First-principles data

Task: estimate the PBEsol result for barium cadmium phosphide (BaCd₂P₂) (space group P3̄m1, #164).
Answer: hole eff. mass (directional harmonic avg.) 0.143 m_e